Computed values

When gaseous tBuCl⁻ (doublet, in loosely held pieces, anion of: tert-butyl chloride) is calculated with ωB97X-D3(BJ), the Hirshfeld charge on the Cl atom is -0.81 e and the Hirshfeld spin population on the Cl atom is 0.01. We ran ωB97X-D3(BJ) on gaseous ClCN (name: cyanogen chloride) and found that its Hirshfeld charge on the Cl atom is 0.14 e, its Hirshfeld charge on the C atom is 0.07 e and its Hirshfeld charge on the N atom is -0.22 e. When gaseous C6H5Cl⁻ (doublet, much stretched, anion of: chlorobenzene) is calculated with ωB97X-D3(BJ) (remark: the ion is at best metastable), the Hirshfeld charge on the Cl atom is -0.67 e and the Hirshfeld spin population on the Cl atom is 0.23. We ran ωB97X-D3(BJ) on gaseous ClF5⁻ (doublet, anion of: chlorine pentafluoride) and found that its Hirshfeld charge on the Cl atom is 0.45 e, its least positive Hirshfeld charge on one F atom is -0.30 e, its most positive Hirshfeld charge on one F atom is -0.29 e, its Hirshfeld spin population on the Cl atom is 0.27, its lowest Hirshfeld spin population on one F atom is 0.03 and its highest Hirshfeld spin population on one F atom is 0.59.